Within Boltzmann equation in r2SCAN, AgBa2LiB2S6 (P21/c) (temperature: 300) is found to have a mean lattice thermal conductivity at 300 K by the Boltzmann equation in r2SCAN of 0.35 W/(m K), a lattice thermal conductivity in its worst direction at 300 K by the Boltzmann equation in r2SCAN of 0.28 W/(m K), a ratio of the best direction's lattice thermal conductivity to the worst's at 300 K by the Boltzmann equation in r2SCAN of 1.37, a mean width of the phonons, as a share of their frequency, in r2SCAN at 300 K of 7.6 % and a share of the lattice thermal conductivity that is tunnelling between modes in r2SCAN at 300 K of 58 %. Within Boltzmann equation in r2SCAN, Y2Sc2Te3Se2S2 (P-1) (temperature: 300) is found to have a mean lattice thermal conductivity at 300 K by the Boltzmann equation in r2SCAN of 1.98 W/(m K), a lattice thermal conductivity in its worst direction at 300 K by the Boltzmann equation in r2SCAN of 1.09 W/(m K), a ratio of the best direction's lattice thermal conductivity to the worst's at 300 K by the Boltzmann equation in r2SCAN of 2.37, a mean width of the phonons, as a share of their frequency, at 300 K by the Boltzmann equation in r2SCAN of 2.36 % and a share of the lattice thermal conductivity that is tunnelling between modes at 300 K by the Boltzmann equation in r2SCAN of 7.65 %. K2CdZnP2 (Pmma) (temperature: 300) was studied in Boltzmann equation in r2SCAN+rVV10, where its mean lattice thermal conductivity at 300 K by the Boltzmann equation in r2SCAN equals 2.63 W/(m K), its lattice thermal conductivity in r2SCAN with dispersion forces at 300 K in the worst direction equals 1.22 W/(m K), its ratio of the lattice thermal conductivity in r2SCAN with dispersion forces at 300 K in the best direction to that in the worst equals 2.9, its mean width of the phonons, as a share of their frequency, in r2SCAN with dispersion forces at 300 K equals 1.6 % and its share of the lattice thermal conductivity that is tunnelling between modes at 300 K by the Boltzmann equation in r2SCAN equals 4.84 %. CuNbMoTe4 (Pbcm) (temperature: 300) was studied in Boltzmann equation in r2SCAN, where its mean lattice thermal conductivity at 300 K by the Boltzmann equation in r2SCAN equals 8.22 W/(m K), its lattice thermal conductivity in its worst direction at 300 K by the Boltzmann equation in r2SCAN equals 4.11 W/(m K), its ratio of the best direction's lattice thermal conductivity to the worst's at 300 K by the Boltzmann equation in r2SCAN equals 2.52, its mean width of the phonons, as a share of their frequency, at 300 K by the Boltzmann equation in r2SCAN equals 0.78 % and its share of the lattice thermal conductivity that is tunnelling between modes at 300 K by the Boltzmann equation in r2SCAN equals 1.43 %. Within Boltzmann equation in r2SCAN, ZnBe31O32 (P-43m) (temperature: 300) is found to have a mean lattice thermal conductivity at 300 K by the Boltzmann equation in r2SCAN of 97.55 W/(m K), a lattice thermal conductivity in r2SCAN at 300 K in the worst direction of 97.6 W/(m K), a ratio of the best direction's lattice thermal conductivity to the worst's at 300 K by the Boltzmann equation in r2SCAN of 1.00 and a mean width of the phonons, as a share of their frequency, at 300 K by the Boltzmann equation in r2SCAN of 0.22 %. Sn2Ag2Ge3P6 (I-42m) (temperature: 300) was studied in Boltzmann equation in r2SCAN+rVV10 (remark: without scattering by electrons), where its mean lattice thermal conductivity at 300 K by the Boltzmann equation in r2SCAN equals 1.60 W/(m K), its lattice thermal conductivity in its worst direction at 300 K by the Boltzmann equation in r2SCAN equals 1.54 W/(m K) and its ratio of the best direction's lattice thermal conductivity to the worst's at 300 K by the Boltzmann equation in r2SCAN equals 1.10. delafossite AlAuO2 (R-3m) (temperature: 300) was studied in Boltzmann equation in r2SCAN, where its mean lattice thermal conductivity at 300 K by the Boltzmann equation in r2SCAN equals 38.26 W/(m K), its lattice thermal conductivity in its worst direction at 300 K by the Boltzmann equation in r2SCAN equals 34.83 W/(m K), its ratio of the best direction's lattice thermal conductivity to the worst's at 300 K by the Boltzmann equation in r2SCAN equals 1.15, its mean width of the phonons, as a share of their frequency, at 300 K by the Boltzmann equation in r2SCAN equals 0.80 % and its share of the lattice thermal conductivity that is tunnelling between modes at 300 K by the Boltzmann equation in r2SCAN equals 0.39 %. Within Boltzmann equation in r2SCAN+rVV10, Sn2CuRh2Zr2Li (R3m) (temperature: 300) is found to have a mean lattice thermal conductivity at 300 K by the Boltzmann equation in r2SCAN of 1.84 W/(m K), a lattice thermal conductivity in its worst direction at 300 K by the Boltzmann equation in r2SCAN of 1.80 W/(m K), a ratio of the best direction's lattice thermal conductivity to the worst's at 300 K by the Boltzmann equation in r2SCAN of 1.06, a mean width of the phonons, as a share of their frequency, at 300 K by the Boltzmann equation in r2SCAN of 3.60 % and a share of the lattice thermal conductivity that is tunnelling between modes at 300 K by the Boltzmann equation in r2SCAN of 14.57 %. Within Boltzmann equation in r2SCAN, Be2ZnS3 (Imm2) (temperature: 300) is found to have a mean lattice thermal conductivity at 300 K by the Boltzmann equation in r2SCAN of 29.30 W/(m K), a lattice thermal conductivity in r2SCAN at 300 K in the worst direction of 26.5 W/(m K), a ratio of the best direction's lattice thermal conductivity to the worst's at 300 K by the Boltzmann equation in r2SCAN of 1.30, a mean width of the phonons, as a share of their frequency, at 300 K by the Boltzmann equation in r2SCAN of 0.60 % and a share of the lattice thermal conductivity that is tunnelling between modes at 300 K by the Boltzmann equation in r2SCAN of 0.42 %. Na2Cd3SnO6 (Fddd) (temperature: 300) was studied in Boltzmann equation in r2SCAN, where its mean lattice thermal conductivity at 300 K by the Boltzmann equation in r2SCAN equals 2.72 W/(m K), its lattice thermal conductivity in its worst direction at 300 K by the Boltzmann equation in r2SCAN equals 2.20 W/(m K), its ratio of the best direction's lattice thermal conductivity to the worst's at 300 K by the Boltzmann equation in r2SCAN equals 1.52, its mean width of the phonons, as a share of their frequency, in r2SCAN at 300 K equals 3.3 % and its share of the lattice thermal conductivity that is tunnelling between modes in r2SCAN at 300 K equals 18 %. indium(II) oxide (InO) (I4/mmm) (temperature: 300) was studied in Boltzmann equation in r2SCAN, where its mean lattice thermal conductivity at 300 K by the Boltzmann equation in r2SCAN equals 23.49 W/(m K), its lattice thermal conductivity in its worst direction at 300 K by the Boltzmann equation in r2SCAN equals 20.31 W/(m K), its ratio of the best direction's lattice thermal conductivity to the worst's at 300 K by the Boltzmann equation in r2SCAN equals 1.23, its mean width of the phonons, as a share of their frequency, at 300 K by the Boltzmann equation in r2SCAN equals 1.86 % and its share of the lattice thermal conductivity that is tunnelling between modes at 300 K by the Boltzmann equation in r2SCAN equals 1.23 %. Ga2Te5 (Cmc21) (temperature: 300) was studied in Boltzmann equation in r2SCAN+rVV10, where its mean lattice thermal conductivity at 300 K by the Boltzmann equation in r2SCAN equals 2.63 W/(m K), its lattice thermal conductivity in its worst direction at 300 K by the Boltzmann equation in r2SCAN equals 0.70 W/(m K), its ratio of the best direction's lattice thermal conductivity to the worst's at 300 K by the Boltzmann equation in r2SCAN equals 8.15, its mean width of the phonons, as a share of their frequency, at 300 K by the Boltzmann equation in r2SCAN equals 1.68 % and its share of the lattice thermal conductivity that is tunnelling between modes at 300 K by the Boltzmann equation in r2SCAN equals 2.66 %. Within Boltzmann equation in r2SCAN, delafossite silver aluminium oxide (R-3m) (temperature: 300) is found to have a mean lattice thermal conductivity at 300 K by the Boltzmann equation in r2SCAN of 43.36 W/(m K), a lattice thermal conductivity in r2SCAN at 300 K in the worst direction of 37.98 W/(m K), a ratio of the lattice thermal conductivity in r2SCAN at 300 K in the best direction to that in the worst of 1.2, a mean width of the phonons, as a share of their frequency, in r2SCAN at 300 K of 0.9 % and a share of the lattice thermal conductivity that is tunnelling between modes at 300 K by the Boltzmann equation in r2SCAN of 0.41 %. Sb3Se2 (C2/m) (temperature: 300) was studied in Boltzmann equation in r2SCAN+rVV10, where its mean lattice thermal conductivity at 300 K by the Boltzmann equation in r2SCAN equals 1.13 W/(m K), its lattice thermal conductivity in its worst direction at 300 K by the Boltzmann equation in r2SCAN equals 0.50 W/(m K), its ratio of the lattice thermal conductivity in r2SCAN with dispersion forces at 300 K in the best direction to that in the worst equals 4.5, its mean width of the phonons, as a share of their frequency, in r2SCAN with dispersion forces at 300 K equals 4.8 % and its share of the lattice thermal conductivity that is tunnelling between modes at 300 K by the Boltzmann equation in r2SCAN equals 10.84 %. Within Boltzmann equation in r2SCAN+rVV10, KGaAl2SnP4 (P63mc) (temperature: 300) is found to have a mean lattice thermal conductivity at 300 K by the Boltzmann equation in r2SCAN of 9.63 W/(m K), a ratio of the lattice thermal conductivity in r2SCAN with dispersion forces at 300 K in the best direction to that in the worst of 5.8 and a share of the lattice thermal conductivity that is tunnelling between modes at 300 K by the Boltzmann equation in r2SCAN of 1.16 %. Ba2Si3O12Te2 (P213) (temperature: 300) was studied in Boltzmann equation in r2SCAN, where its mean lattice thermal conductivity at 300 K by the Boltzmann equation in r2SCAN equals 1.36 W/(m K), its lattice thermal conductivity in its worst direction at 300 K by the Boltzmann equation in r2SCAN equals 1.36 W/(m K), its ratio of the best direction's lattice thermal conductivity to the worst's at 300 K by the Boltzmann equation in r2SCAN equals 1.00, its mean width of the phonons, as a share of their frequency, in r2SCAN at 300 K equals 3.5 % and its share of the lattice thermal conductivity that is tunnelling between modes at 300 K by the Boltzmann equation in r2SCAN equals 39.05 %. AgCuP4 (P21) (temperature: 300) was studied in Boltzmann equation in r2SCAN, where its mean lattice thermal conductivity at 300 K by the Boltzmann equation in r2SCAN equals 0.79 W/(m K), its lattice thermal conductivity in its worst direction at 300 K by the Boltzmann equation in r2SCAN equals 0.50 W/(m K), its ratio of the best direction's lattice thermal conductivity to the worst's at 300 K by the Boltzmann equation in r2SCAN equals 2.12, its mean width of the phonons, as a share of their frequency, at 300 K by the Boltzmann equation in r2SCAN equals 4.50 % and its share of the lattice thermal conductivity that is tunnelling between modes at 300 K by the Boltzmann equation in r2SCAN equals 19.00 %. Within Boltzmann equation in r2SCAN, ThBiLa3O4Te (P4mm) (temperature: 300) is found to have a mean lattice thermal conductivity at 300 K by the Boltzmann equation in r2SCAN of 5.91 W/(m K), a lattice thermal conductivity in r2SCAN at 300 K in the worst direction of 2.44 W/(m K), a ratio of the lattice thermal conductivity in r2SCAN at 300 K in the best direction to that in the worst of 3.1, a mean width of the phonons, as a share of their frequency, in r2SCAN at 300 K of 1.6 % and a share of the lattice thermal conductivity that is tunnelling between modes at 300 K by the Boltzmann equation in r2SCAN of 2.56 %. Within Boltzmann equation in r2SCAN, V2Ba3S8 (I-43d) (temperature: 300) is found to have a mean lattice thermal conductivity at 300 K by the Boltzmann equation in r2SCAN of 0.37 W/(m K), a lattice thermal conductivity in its worst direction at 300 K by the Boltzmann equation in r2SCAN of 0.37 W/(m K), a ratio of the best direction's lattice thermal conductivity to the worst's at 300 K by the Boltzmann equation in r2SCAN of 1.00, a mean width of the phonons, as a share of their frequency, in r2SCAN at 300 K of 4.0 % and a share of the lattice thermal conductivity that is tunnelling between modes in r2SCAN at 300 K of 57 %. Within Boltzmann equation in r2SCAN, AgCuSc2Te4 (R3m) (temperature: 300) is found to have a mean lattice thermal conductivity at 300 K by the Boltzmann equation in r2SCAN of 1.44 W/(m K), a lattice thermal conductivity in its worst direction at 300 K by the Boltzmann equation in r2SCAN of 1.06 W/(m K), a ratio of the best direction's lattice thermal conductivity to the worst's at 300 K by the Boltzmann equation in r2SCAN of 1.54, a mean width of the phonons, as a share of their frequency, at 300 K by the Boltzmann equation in r2SCAN of 4.72 % and a share of the lattice thermal conductivity that is tunnelling between modes at 300 K by the Boltzmann equation in r2SCAN of 9.43 %. In2TlRbSe4 (I422) (temperature: 300) was studied in Boltzmann equation in r2SCAN+rVV10, where its mean lattice thermal conductivity at 300 K by the Boltzmann equation in r2SCAN equals 0.58 W/(m K), its lattice thermal conductivity in its worst direction at 300 K by the Boltzmann equation in r2SCAN equals 0.31 W/(m K), its ratio of the best direction's lattice thermal conductivity to the worst's at 300 K by the Boltzmann equation in r2SCAN equals 3.66, its mean width of the phonons, as a share of their frequency, at 300 K by the Boltzmann equation in r2SCAN equals 6.10 % and its share of the lattice thermal conductivity that is tunnelling between modes at 300 K by the Boltzmann equation in r2SCAN equals 21.00 %. sulvanite-type Cu3VTe4 (P-43m) (temperature: 300) was studied in Boltzmann equation in r2SCAN, where its mean lattice thermal conductivity at 300 K by the Boltzmann equation in r2SCAN equals 6.44 W/(m K), its lattice thermal conductivity in its worst direction at 300 K by the Boltzmann equation in r2SCAN equals 6.44 W/(m K), its ratio of the best direction's lattice thermal conductivity to the worst's at 300 K by the Boltzmann equation in r2SCAN equals 1.00, its mean width of the phonons, as a share of their frequency, at 300 K by the Boltzmann equation in r2SCAN equals 0.79 % and its share of the lattice thermal conductivity that is tunnelling between modes at 300 K by the Boltzmann equation in r2SCAN equals 0.78 %. Within Boltzmann equation in r2SCAN+rVV10, Ga2NaKSb8 (Pmn21) (temperature: 300) is found to have a mean lattice thermal conductivity at 300 K by the Boltzmann equation in r2SCAN of 0.78 W/(m K), a lattice thermal conductivity in its worst direction at 300 K by the Boltzmann equation in r2SCAN of 0.37 W/(m K), a ratio of the best direction's lattice thermal conductivity to the worst's at 300 K by the Boltzmann equation in r2SCAN of 4.29, a mean width of the phonons, as a share of their frequency, at 300 K by the Boltzmann equation in r2SCAN of 3.17 % and a share of the lattice thermal conductivity that is tunnelling between modes at 300 K by the Boltzmann equation in r2SCAN of 13.82 %. Within Boltzmann equation in r2SCAN, Be2SiO4 (I-4) (temperature: 300) is found to have a mean lattice thermal conductivity at 300 K by the Boltzmann equation in r2SCAN of 83.27 W/(m K), a lattice thermal conductivity in its worst direction at 300 K by the Boltzmann equation in r2SCAN of 78.06 W/(m K), a ratio of the best direction's lattice thermal conductivity to the worst's at 300 K by the Boltzmann equation in r2SCAN of 1.10, a mean width of the phonons, as a share of their frequency, at 300 K by the Boltzmann equation in r2SCAN of 0.33 % and a share of the lattice thermal conductivity that is tunnelling between modes at 300 K by the Boltzmann equation in r2SCAN of 0.13 %. Within Boltzmann equation in r2SCAN, ScAlO3 (C2/m) (temperature: 300, grain: 20) is found to have a mean lattice thermal conductivity at 300 K by the Boltzmann equation in r2SCAN of 26.15 W/(m K), a lattice thermal conductivity in its worst direction at 300 K by the Boltzmann equation in r2SCAN of 17.25 W/(m K), a ratio of the best direction's lattice thermal conductivity to the worst's at 300 K by the Boltzmann equation in r2SCAN of 2.16, a mean width of the phonons, as a share of their frequency, at 300 K by the Boltzmann equation in r2SCAN of 0.90 %, a share of the lattice thermal conductivity that is tunnelling between modes at 300 K by the Boltzmann equation in r2SCAN of 1.00 % and a mean lattice thermal conductivity in r2SCAN at 300 K in grains of 20 nm of 8.6 W/(m K). Within Boltzmann equation in r2SCAN+rVV10, ZrIBr (Cm) (temperature: 300) is found to have a mean lattice thermal conductivity at 300 K by the Boltzmann equation in r2SCAN of 8.33 W/(m K), a lattice thermal conductivity in its worst direction at 300 K by the Boltzmann equation in r2SCAN of 1.03 W/(m K), a ratio of the best direction's lattice thermal conductivity to the worst's at 300 K by the Boltzmann equation in r2SCAN of 12.94, a mean width of the phonons, as a share of their frequency, at 300 K by the Boltzmann equation in r2SCAN of 0.73 % and a share of the lattice thermal conductivity that is tunnelling between modes at 300 K by the Boltzmann equation in r2SCAN of 0.36 %. Within Boltzmann equation in r2SCAN, SnSr2 (Pnma) (temperature: 300) is found to have a mean lattice thermal conductivity at 300 K by the Boltzmann equation in r2SCAN of 1.05 W/(m K), a lattice thermal conductivity in its worst direction at 300 K by the Boltzmann equation in r2SCAN of 1.01 W/(m K), a ratio of the best direction's lattice thermal conductivity to the worst's at 300 K by the Boltzmann equation in r2SCAN of 1.07, a mean width of the phonons, as a share of their frequency, at 300 K by the Boltzmann equation in r2SCAN of 2.06 % and a share of the lattice thermal conductivity that is tunnelling between modes at 300 K by the Boltzmann equation in r2SCAN of 11.92 %. Within Boltzmann equation in r2SCAN, Al2ZnSi4P2S (R3m) (temperature: 300, grain: 20) is found to have a mean lattice thermal conductivity at 300 K by the Boltzmann equation in r2SCAN of 21.05 W/(m K), a lattice thermal conductivity in its worst direction at 300 K by the Boltzmann equation in r2SCAN of 9.77 W/(m K), a ratio of the best direction's lattice thermal conductivity to the worst's at 300 K by the Boltzmann equation in r2SCAN of 2.73, a mean width of the phonons, as a share of their frequency, at 300 K by the Boltzmann equation in r2SCAN of 0.69 %, a share of the lattice thermal conductivity that is tunnelling between modes at 300 K by the Boltzmann equation in r2SCAN of 0.64 % and a mean lattice thermal conductivity in grains of 20 nm at 300 K by the Boltzmann equation in r2SCAN of 6.17 W/(m K). Within Boltzmann equation in r2SCAN+rVV10, SnGeTeSe (Pmn21) (temperature: 300) is found to have a mean lattice thermal conductivity at 300 K by the Boltzmann equation in r2SCAN of 2.40 W/(m K), a lattice thermal conductivity in its worst direction at 300 K by the Boltzmann equation in r2SCAN of 0.77 W/(m K), a ratio of the best direction's lattice thermal conductivity to the worst's at 300 K by the Boltzmann equation in r2SCAN of 5.76, a mean width of the phonons, as a share of their frequency, at 300 K by the Boltzmann equation in r2SCAN of 1.27 % and a share of the lattice thermal conductivity that is tunnelling between modes at 300 K by the Boltzmann equation in r2SCAN of 2.60 %. Within Boltzmann equation in r2SCAN+rVV10, BiGeTe3 (R-3) (temperature: 300) (remark: relaxed again to a c axis 7% shorter than its try's) is found to have a mean lattice thermal conductivity at 300 K by the Boltzmann equation in r2SCAN of 1.82 W/(m K), a lattice thermal conductivity in its worst direction at 300 K by the Boltzmann equation in r2SCAN of 0.74 W/(m K), a ratio of the best direction's lattice thermal conductivity to the worst's at 300 K by the Boltzmann equation in r2SCAN of 3.18, a mean width of the phonons, as a share of their frequency, at 300 K by the Boltzmann equation in r2SCAN of 1.62 % and a share of the lattice thermal conductivity that is tunnelling between modes at 300 K by the Boltzmann equation in r2SCAN of 4.62 %. Within Boltzmann equation in r2SCAN, TaIrO4 (P-421m) (temperature: 300) is found to have a mean lattice thermal conductivity at 300 K by the Boltzmann equation in r2SCAN of 18.50 W/(m K), a lattice thermal conductivity in its worst direction at 300 K by the Boltzmann equation in r2SCAN of 15.50 W/(m K), a ratio of the best direction's lattice thermal conductivity to the worst's at 300 K by the Boltzmann equation in r2SCAN of 1.29, a mean width of the phonons, as a share of their frequency, at 300 K by the Boltzmann equation in r2SCAN of 0.94 % and a share of the lattice thermal conductivity that is tunnelling between modes at 300 K by the Boltzmann equation in r2SCAN of 1.57 %. Al2CS (R-3m) (temperature: 300) was studied in Boltzmann equation in r2SCAN+rVV10, where its mean lattice thermal conductivity at 300 K by the Boltzmann equation in r2SCAN equals 68.09 W/(m K), its lattice thermal conductivity in r2SCAN with dispersion forces at 300 K in the worst direction equals 3.71 W/(m K), its ratio of the best direction's lattice thermal conductivity to the worst's at 300 K by the Boltzmann equation in r2SCAN equals 27.04, its mean width of the phonons, as a share of their frequency, in r2SCAN with dispersion forces at 300 K equals 0.5 % and its share of the lattice thermal conductivity that is tunnelling between modes at 300 K by the Boltzmann equation in r2SCAN equals 0.15 %.